* o-hafnia (Pca21, No. 29), Al-Si pair (Al(Hf)–Si(Hf)), charge -1, C1 symmetry, local vibrational mode: the 3rd highest of 3: PBEsol at r2SCAN's lattice (remark: its lab check passed, but had no case like this; may lie within the host's longitudinal optical band) harmonic frequency 806 cm⁻¹
* In3AlAs4 (P-43m, No. 215), Sc incorporated on the In sublattice, an ordered alloy: r2SCAN+rVV10 Sc–As nearest-neighbour bond length for charge 0 2.62 Å, displacement of Sc from the lattice site in charge state 0 0.01 Å
* otherwise H-covered Si(001)-2×1, reaction GeCl3* + H* → GeCl2* + HCl(g) (elimination from an adsorbed fragment; the group's Cl leaves with the other site's H) at the two atoms of one dimer (Si-GeCl3 and Si-H), 2.36 nm² cell: r2SCAN+rVV10 (remark: the saddle may be that of another motion) ZPE correction to the activation barrier -0.07 eV
* acetic acid adsorbed on Pt(111), with a quarter layer of O in fcc hollows (2×2), coverage 0.94 per nm², intact: r2SCAN+rVV10 (remark: at best metastable, as a reacted form is lower in r2SCAN+rVV10) net QTAIM charge of the adsorbate 0.11 e, work function shift upon adsorption -1.00 eV
* Sn diffusion along the coincidence interface of Cu(111) with C-terminated 3C-SiC(-1-1-1), matched at 13:9 surface cells, rotated by 13.9°, SiC strained by -1.4% and -1.4%: PBEsol (remark: the same calculation in r2SCAN missed its lab check; an idealized interface) total activation energy for diffusion along [-101] 1.61 eV, total activation energy for diffusion along [1-21] 1.61 eV, minimum activation energy over directions, referenced to bulk diffusion -0.16 eV, activation energy in the easiest direction minus the bulk value, plus the segregation energy -0.41 eV
* OH-terminated α-cristobalite SiO2(101) with 4.9 single Si-OH groups per nm², band of the bend of OH bonded to Si and Zn (one mode per cell) at the reacting site after the step Zn-O-H* + Hf(NMe2)4 → Zn-O-Hf(NMe2)3* + HNMe2 (earlier: ZnMe2 binds at O-H and loses Me as CH4, then H2O replaces the grafted group's Me with OH, releasing CH4), 1.6 nm² cell: PBEsol (remark: not checked against measurements; the product may have lower forms; rough, from few k-points) IIR per cell (in-plane, x + y) 120 km/mol
* adlayer of atomic Ni on Ni/Si-terminated NiSi(010) (axes b < a < c), 1.16 nm² cell: r2SCAN+rVV10//rev-vdW-DF2 (remark: not checked against measurements; the surface itself rearranges; at best metastable in rev-vdW-DF2; may include the slab's own magnetism; may be far too high, as forms that rebuild the surface were set aside) average formation energy per adsorbate with respect to solid Ni, 23.4 adsorbates/nm² 0.11 eV
* In-Ga-Zn oxide (amorphous, 1:1:4 metal atomic ratio), O atom (bonded to 3 In and 1 Zn; 3.11 Å from the defect) at an O vacancy with one H 4.2 Å away (charge -1; as H on metal; the missing O was bonded to 4 Zn; the metals nearest to the vacant site are Zn at 1.5 Å, Zn at 1.7 Å, In at 2.1 Å, Zn at 2.7 Å and Zn at 3.3 Å): HSE06 on r2SCAN geometries (remark: such values missed their lab check; a learned potential made the glass; it may ionize in a larger cell; metals trap two of the electrons, and in HSE06 such forms are almost never as stable as charge +1) ¹⁷O quadrupole coupling C_Q (eQV_zz/h) -2.22 MHz
* amorphous Ga2O3, O atom (neighbours Ga at 1.82 Å (which has 4 O), Ga at 1.94 Å (5 O), Ga at 1.98 Å (6 O); 2.28 Å from the defect) at an O vacancy (charge +2; the missing O was bonded to 3 Ga; nearest metals Ga at 2.1 Å, Ga at 2.1 Å, Ga at 2.2 Å, Ga at 3.1 Å and Ga at 3.1 Å): r2SCAN (remark: such values missed their lab check; a learned potential made the glass) ¹⁷O quadrupole coupling C_Q (eQV_zz/h) 3.70 MHz, quadrupolar asymmetry 0.58
* Ge(110), with one H on each top Ge atom, etch step (*Ge)(*GeH)2Ge(NH2) + H2O(g) → (*Ge)(*GeH)Ge(NH2)(OH) + *GeH2 (H2O breaking the Ge-Ge chain bond), 1.36 nm² cell: r2SCAN+rVV10 (remark: not checked against measurements) energy of adsorption before reaction (negative = favourable) -0.37 eV, reaction energy ΔEr (product relative to isolated reactants) 0.95 eV
* Al diffusion along the Σ5 (001) twist grain boundary in fcc Ir: PBEsol (remark: the same calculation in r2SCAN missed its lab check) relative energy of substitutional Al, referenced to the most stable Al state there 0.00 eV, ΔE(Al_Ir–V_Ir) vs. the lowest-energy Al configuration there 1.32 eV, relative stability of the Al interstitial/interstitialcy (energy above the lowest-energy Al state there) 2.01 eV
* adsorbed RhCl(CO)2 on RhAl(110) (mixed Al/Rh termination, Cl precoverage 5.9 nm⁻²), 1.01 nm² cell: RPBE//rev-vdW-DF2 (remark: the same calculation in rev-vdW-DF2 missed its lab check on clean surfaces; an adsorbed state may be short-lived) adsorption energy, with more negative values meaning stronger binding -0.21 eV
* C2H5/Rh(111) (methylcyclopentadienyl precoverage 1.9 nm⁻²), 1.57 nm² cell: rev-vdW-DF2 (remark: this method missed its lab check on clean surfaces; the clean surface's cell may differ in width) weakening of adsorption relative to the clean surface (positive if weaker) 0.06 eV
* ZrN (Fm-3m), in shear on (110) along [1-10], other stresses relaxed: PBEsol (remark: the same calculation in r2SCAN missed its lab check; in r2SCAN an instability sets in before the peak) ideal shear strength τ_max (first peak of true stress vs. strain) 27.9 GPa
* corundum (aluminum oxide), interstitial Fe, net spin 0 μB at charge +2 and 1 μB at charge +1, in a metastable form at charge +1: DD-r2SCAN (remark: the spin is unsure; a lower electronic state was found) (2+/+) defect level above the top of the valence band 5.99 eV, (2+/+) defect level below the bottom of the conduction band 4.16 eV
* HfSiO4 glass, reaction Si-O + CH3OH → Si-OCH3 + H-O of one molecule with one Si-O bond, at the bond with the lowest transition state found: PBE0-D3(BJ) on r2SCAN+rVV10 geometries (remark: barely checked against measurements; a learned potential made the glass; probably about 0.2 eV too low, to judge by coupled cluster on molecules; the search is unsure in glasses with a metal; the molecule may have easier ways to react; the attacked bond doesn't fully break; includes the molecule's move from another atom, where it may react more easily) transition-state energy above the molecule's lowest state beside the bond 1.41 eV
* perovskite-type PbTiO3 in which zirconium replaces 4 of the titanium atoms in 8 formula units, one quasi-random cell, stress-free, space group Cc, pseudocubic axes a ≤ b ≤ c: r2SCAN+rVV10 (remark: not checked against measurements; includes local shifts around the defects) mean Ti polar displacement ⟨ua⟩ 0.085 Å, average polar displacement of Ti along b 0.201 Å, site-averaged Ti polar displacement δc 0.201 Å
* the aqueous conversion of [RuO2(H2PO4)(OH)(H2O)] (trigonal bipyramidal, singlet, ligand bound by 1 phosphoryl O, protonated at phosphoryl O ×2) to [RuO(HPO4)(OH)2] (square pyramidal, singlet, ligand bound by 2 phosphoryl O, protonated at phosphoryl O), balanced by liquid water; ligand, in any protonation state: phosphate: ωB97M-V/SMD//B3LYP-D4 with no outer waters (remark: not checked against measurements; a closed shell was kept, though an open one is lower) change in standard Gibbs free energy at 25 °C 4.9 kJ mol⁻¹
* interstitial indium near the interface between amorphous Al2O3 and the underlying amorphous InGa3Zn2O8, 1.7 Å into the amorphous InGa3Zn2O8 from interface 1, bonded to 5 O at charge +3, bonded to 3 O + 1 Zn at charge +1: r2SCAN (remark: one site in one model; a metastable level in HSE06; the glass itself may hold the carrier; includes a wider rearrangement of the stack; not converged with the cell's size; the same calculation in HSE06 missed its lab check) thermodynamic charge-state transition energy (+2/+1) measured from the valence band top of amorphous InGa3Zn2O8 1.39 eV
* N2H4* + I* → NH2NH* + HI* over Mo(321) at an I precoverage of 5.4 per nm², 1.11 nm² cell: RPBE//rev-vdW-DF2 (remark: the layer rearranges into a higher form than its reference, and a lower one may exist; it binds differently on the clean surface) transition-state destabilization relative to the clean surface, both energies referenced to the gas (positive = less stable) 1.65 eV
* CH4* → CH3* + H* step on NbSi2(10-12) with Si termination and 7.8 CH3 per nm² preadsorbed, 1.53 nm² cell: harmonic transition-state theory on RPBE//rev-vdW-DF2 (remark: the surface itself rearranges; the layer rearranges into a higher form than its reference, and a lower one may exist; may include a further rebuilding of the surface) log10 of the reverse rate constant in s⁻¹ at 300 °C, per site at unit coverages 5.8
* CHCHCHCHC* → CCHCHCHC* + H* on Al/Cu-terminated θ-CuAl2(101): harmonic transition-state theory on RPBE//rev-vdW-DF2 (remark: the surface itself rearranges) log₁₀ of the forward rate constant kf (s⁻¹) at 200 °C 2.5, log₁₀ of the forward rate constant kf (s⁻¹) at 300 °C 4.4, log₁₀ of the forward rate constant kf (s⁻¹) at 400 °C 5.7, log10 of the reverse rate constant in s⁻¹ at 300 °C, per site at unit coverages 8.1
* In-Ga-Zn oxide (amorphous, 1:3:6 metal atomic ratio), Zn atom (bonded to 4 O at 1.86 to 2.25 Å), defect-free, quenched sample 8: HSE06 on r2SCAN geometries (remark: such values missed their lab check; a learned potential made the glass; the sign means little, as η is near 1) nuclear quadrupole coupling constant C_Q of ⁶⁷Zn -35.4 MHz
* amorphous Ga-Zn oxide (Ga:Zn = 1:5), O atom (neighbours Zn at 1.84 Å (which has 4 O), Zn at 1.92 Å (4 O), Zn at 1.92 Å (4 O)), defect-free, quenched sample 4, 1 eV broadening, energy scale calibrated to ZnO's measured peak: r2SCAN with a full core hole (remark: not checked against measurements; a learned potential made the glass) cross section at the 1st of 4 maxima in the O K-edge NEXAFS spectrum 0.84 Mb, absolute height of the 2nd of 4 peaks in the oxygen K-edge absorption spectrum 0.90 Mb, O K-edge absorption cross section at the 3rd of 4 peaks 0.52 Mb, O K-edge absorption cross section at the 4th of 4 peaks 0.43 Mb
* HfZrO4 (Pc), Cr on Hf's site, polar orthorhombic phase, Hf and Zr in alternate (001) planes, charge -1, spin 3/2, about C1 symmetry, nucleus: O with 1 Cr at 1.94 Å and 2 Zr at 2.02 to 2.17 Å, 1.94 Å from the atom with the most spin: r2SCAN on HSE06 geometries ¹⁷O nuclear quadrupole coupling e²Qq/h -2.69 MHz, Voronoi spin population of the atom 0.022 electrons
* polar o-phase (Pca21) ZrO2 (001) film with 12 layers of metal ions and vacuum on both sides, polar axis c, with 2 H2O taken up on each face and 1 × (H⁺ taken off on the positive face and H⁺ added on the negative face) per 27 Å² cell: r2SCAN on r2SCAN+rVV10 geometries (remark: not checked against measurements; rough, as the bare film leaves this phase) ΔE_ads per cell for H2O on the clean film (negative for exothermic adsorption) -5.920 eV
* clean Pd(111), F atom (bonded to 3 Pd of the surface; one of 2 alike) of reacted ClF3 (split into Cl (on Pd) and 3 × F (on Pd)), coverage 0.95 per nm²: r2SCAN+rVV10 (remark: other products may be lower) length of the shortest bond from fluorine to surface palladium 2.16 Å, maximum F–Pd bond distance to the substrate 2.34 Å, height above the topmost non-hydrogen atom of the adsorbate-free surface 1.5 Å
* nearest-neighbor O_Te–O_Te pair on opposite sides of a free-standing 2H-MoTe2 monolayer: HSE06 stable defect charge q (EF = midgap) 0.00 e, most positive stable charge state 0.00 e, most negative thermodynamically stable charge -1 e
* reaction Me-amd* → CH3NC(CH3)NCH2* + H* on Ru(10-15) precovered with 17.7 Si per nm², 1.35 nm² cell, Me-amd: N,N'-dimethylacetamidinate: rev-vdW-DF2 (remark: the surface itself rearranges; the layer is metastable; a lower path, on which other bonds change too, may exist) stretched C-H bond length in the TS geometry (bond breaking) 1.98 Å, magnitude of the imaginary frequency at the transition state in the rigid-slab approximation 587 cm⁻¹, transition-state net Bader charge of the adsorbate -1.50 e, ZPE difference between transition state and initial state -0.21 eV
* β-Si3N4(0001) substrate with 6.0 OH sites/nm² and 6.0 NH sites/nm², ordered monolayer of the aminosilane C15H33NSi (O-H* + R-SiMe2(NMe2) → O-SiMe2R* + HNMe2, R = undec-10-enyl), 2 molecules per nm², 1 per cell: BEEF-vdW on rev-vdW-DF2 geometries (remark: this kind of calculation missed its lab check; such changes were mostly too negative) work function change upon coating (vacuum level shift, no band bending) -0.98 eV
* c-Si (Fd-3m) at a substitutional Mg doping level of 7.7×10²⁰ cm⁻³ (atomic fraction 1.56%), periodic array of neutral dopants, at the undoped r2SCAN lattice: r2SCAN (remark: not checked against measurements) calculated change in Eg due only to the lattice strain from the dopants 0.015 eV
* non-crystalline In-Ga oxide of metal composition In:Ga = 1:1, defect-free: r2SCAN with semicore states (remark: such values missed their lab check; a learned potential made the glass) average magnitude of the ⁷¹Ga quadrupole coupling constant C_Q, maximum of 8 quenched samples 19.1 MHz, 1σ of the mean absolute ⁷¹Ga C_Q over 8 quenched samples 0.9 MHz